Calculated properties

## ZrV₃P₂ [I4mm]
MS-B86bl results
electronic DOS in a window of about ±0.2 eV centered on the Fermi energy: 0.739 states/eV per atom

## LaZrCu₂Sb₂ [P3̄m1]
r2SCAN meta-GGA results
remark: doubtful: the average over energy may be far from the value at the Fermi level itself, and can even change the other way
electronic DOS in a window of about ±0.2 eV centered on the Fermi energy: 0.413 states/eV per atom

## ZrV₄W [F4̄3m], P = 3 GPa
HSE06 hybrid DFT results
electronic DOS in a window of about ±0.2 eV centered on the Fermi energy: 1.056 states/eV per atom

## BaCuPF [P4/nmm]
HSE06 hybrid DFT results
electronic DOS in a window of about ±0.2 eV centered on the Fermi energy: 0.292 states/eV per atom
VRH shear modulus G: 34.71 GPa
Young's modulus E in the Hill approximation: 88.03 GPa
elastic modulus C11: 125.7 GPa
elastic modulus C12: 21.08 GPa
elastic modulus C13: 46.20 GPa

## Mn₃Ir [Pm3̄m]
GAM results
electronic DOS in a window of about ±0.2 eV centered on the Fermi energy: 0.586 states/eV per atom
average Fermi velocity: 4.159 10⁵ m/s
spin polarization ratio near the Fermi energy: -30.56 %
maximum atom-resolved spin moment: 4.051 μ_B
experimental value: ordered moment 2.6 μB (L12 (AuCu3 type), for Mn)

## costibite CoSbS [Pmn2₁]
DFT (PBEsol) results
electronic DOS in a window of about ±0.2 eV centered on the Fermi energy: 0.190 states/eV per atom

## WN [P6̄2m]
r2SCAN meta-GGA results
electronic DOS in a window of about ±0.2 eV centered on the Fermi energy: 0.780 states/eV per atom
Drude ħω_p (rms average over x, y and z): 5.134 eV
intraband plasma frequency ω_p (E ∥ ab): 5.049 eV
Drude ħω_p (c-axis component): 5.300 eV
direction-averaged ρλ: 7.680 10⁻¹⁶ Ω m²
product of resistivity and electron mean free path in the ab plane: 9.050 10⁻¹⁶ Ω m²

## Ti₂NbC [C2/m]
DFT (PBEsol) results
electronic DOS in a window of about ±0.2 eV centered on the Fermi energy: 0.832 states/eV per atom
average Fermi velocity: 3.147 10⁵ m/s
VRH shear modulus G: 63.93 GPa
Young's modulus E in the Hill approximation: 169.2 GPa
Drude ħω_p (rms average over x, y and z): 4.386 eV
direction-averaged ρλ: 10.07 10⁻¹⁶ Ω m²

## LaAu [Cmcm], on the lattice of LaNi
vdW-DF results
electronic DOS in a window of about ±0.2 eV centered on the Fermi energy: 0.776 states/eV per atom
average Fermi velocity: 4.149 10⁵ m/s

## HfMnAu4 [P4/mmm], at 8 GPa
rSCAN results
electronic DOS in a window of about ±0.2 eV centered on the Fermi energy: 0.353 states/eV per atom
spin polarization ratio near the Fermi energy: 14.66 %
maximum atom-resolved spin moment: 4.128 μ_B

## MnNiCu [I4mm]
DFT (PBEsol) results
electronic DOS in a window of about ±0.2 eV centered on the Fermi energy: 0.677 states/eV per atom
average Fermi velocity: 2.829 10⁵ m/s
spin polarization ratio near the Fermi energy: 3.01 %
maximum atom-resolved spin moment: 3.171 μ_B

## SrMgAl₃ [I4̄m2]
r2SCAN meta-GGA results
electronic DOS in a window of about ±0.2 eV centered on the Fermi energy: 0.254 states/eV per atom
Drude ħω_p (rms average over x, y and z): 4.195 eV
intraband plasma frequency ω_p (E ∥ ab): 4.736 eV
Drude ħω_p (c-axis component): 2.817 eV
direction-averaged ρλ: 22.49 10⁻¹⁶ Ω m²
product of resistivity and electron mean free path in the ab plane: 18.03 10⁻¹⁶ Ω m²

## ZrMoSe₃Te [P3m1], (0001) in-plane biaxial strain of -1%
HSE06 hybrid DFT results
electronic DOS in a window of about ±0.2 eV centered on the Fermi energy: 0.285 states/eV per atom

## HfCo₃ [Pm3̄m]
DFT-LDA results
electronic DOS in a window of about ±0.2 eV centered on the Fermi energy: 1.454 states/eV per atom
average Fermi velocity: 2.437 10⁵ m/s
spin polarization ratio near the Fermi energy: -19.41 %
maximum atom-resolved spin moment: 0.225 μ_B

## MgRh5 [P-62m], +2% biaxial strain in the (0001) plane, other dimensions held
HSE06 hybrid DFT results
electronic DOS in a window of about ±0.2 eV centered on the Fermi energy: 0.669 states/eV per atom
E(ε) − E(0): 16.59 meV per atom
direction-averaged in-plane stress σ_ip (positive for tension): 8.991 GPa

## Sc₂ZrSe₄ [Cmmm]
DFT-LDA results
electronic DOS in a window of about ±0.2 eV centered on the Fermi energy: 0.504 states/eV per atom

## Ti3InGa2 [P4/mmm]
rSCAN results
electronic DOS in a window of about ±0.2 eV centered on the Fermi energy: 0.635 states/eV per atom

## BaCuGa₂ [R3̄m]
HSE06 hybrid DFT results
electronic DOS in a window of about ±0.2 eV centered on the Fermi energy: 0.565 states/eV per atom
average Fermi velocity: 5.296 10⁵ m/s

## MgCu₂Ga [P4/mmm], +3.6% shear, axes [100] and [001]
r2SCAN meta-GGA results
electronic DOS in a window of about ±0.2 eV centered on the Fermi energy: 0.257 states/eV per atom
average Fermi velocity: 11.12 10⁵ m/s
E(ε) − E(0): 3.656 meV per atom
shearing stress: 2.412 GPa

## TaOsRh2 [P4/mmm]
HISS results
electronic DOS in a window of about ±0.2 eV centered on the Fermi energy: 0.428 states/eV per atom
average Fermi velocity: 6.763 10⁵ m/s

## Ti2Sn [P63/mmc]
MS0 results
remark: doubtful
electronic DOS in a window of about ±0.2 eV centered on the Fermi energy: 0.451 states/eV per atom

## HfCoNiSi₃ [R3m], P = 2 GPa
DFT (PBEsol) results
electronic DOS in a window of about ±0.2 eV centered on the Fermi energy: 0.350 states/eV per atom

## γ-MoC, +2% biaxial (0001) strain at constant perpendicular cell length
DFT-LDA results
electronic DOS in a window of about ±0.2 eV centered on the Fermi energy: 0.218 states/eV per atom
average Fermi velocity: 5.651 10⁵ m/s
E(ε) − E(0): 22.06 meV per atom
direction-averaged in-plane stress σ_ip (positive for tension): 16.79 GPa

## MgScTiCSn [Pmmm]
r2SCAN+rVV10 results
electronic DOS in a window of about ±0.2 eV centered on the Fermi energy: 0.545 states/eV per atom

## PdAuIn2 [Fm-3m]
LDA (VWN) results
electronic DOS in a window of about ±0.2 eV centered on the Fermi energy: 0.271 states/eV per atom
average Fermi velocity: 10.22 10⁵ m/s

## Zr₂SSe₂Te [P3m1]
rVV10 results
electronic DOS in a window of about ±0.2 eV centered on the Fermi energy: 0.244 states/eV per atom
VRH shear modulus G: 20.25 GPa
Young's modulus E in the Hill approximation: 50.66 GPa
elastic modulus C11: 94.27 GPa
elastic modulus C12: 21.92 GPa
elastic modulus C13: 13.11 GPa

## MoN [P6₃/mmc]
BEEF-vdW results
electronic DOS in a window of about ±0.2 eV centered on the Fermi energy: 0.400 states/eV per atom

## CsCl-type PdCu
DFT-LDA results
electronic DOS in a window of about ±0.2 eV centered on the Fermi energy: 0.983 states/eV per atom
average Fermi velocity: 3.126 10⁵ m/s

## BaNi2P2 [I4/mmm], +2.4% biaxial strain in the (001) plane
HSE06 hybrid DFT results
electronic DOS in a window of about ±0.2 eV centered on the Fermi energy: 0.459 states/eV per atom
E(ε) − E(0): 12.22 meV per atom
direction-averaged in-plane stress σ_ip (positive for tension): 4.306 GPa

## Mn₆InGaC₂ [Fm3̄m], under uniaxial strain of -1% in the [001] direction
HISS results
electronic DOS in a window of about ±0.2 eV centered on the Fermi energy: 0.118 states/eV per atom
spin polarization ratio near the Fermi energy: 78.68 %
maximum atom-resolved spin moment: 3.993 μ_B
E(ε) − E(0): 0.931 meV per atom
tension-positive uniaxial stress: -2.020 GPa

## Ti2NiGa [P4/mmm]
WC results
electronic DOS in a window of about ±0.2 eV centered on the Fermi energy: 0.996 states/eV per atom
average Fermi velocity: 2.510 10⁵ m/s

## Ti₂NiB₂ [P4/mbm]
DFT-LDA results
electronic DOS in a window of about ±0.2 eV centered on the Fermi energy: 0.655 states/eV per atom